Computed values

According to RPBE on rescaled r2SCAN geometries, a freestanding (001) thin film (t = 0.59 nm) of TaAs (I4_1md, tetragonal) (4 atomic planes, different top and bottom terminations (top: Ta), ordered array of 8.4 N adatoms per nm² on the upper surface) (remark: not checked against measurements) has a surface binding energy per adsorbed N atom with respect to ½ N2 (negative if favourable, not ZPE-corrected) of -1.11 eV.